Computed values

We ran rVV10 on a (101) slab of stishovite (silicon(IV) oxide) (4.5 Å slab) and found that its electron affinity χ is 2.54 eV. Experiment gives SiO2 (amorphous) an electron affinity of 0.9 eV (298 K).
We ran PBEsol+D3(BJ) on a (111) slab of Cs2SnI6 (dicesium tin hexaiodide) (Fm-3m, cubic) (6.7 Å slab) and found that its electron affinity χ is 5.13 eV.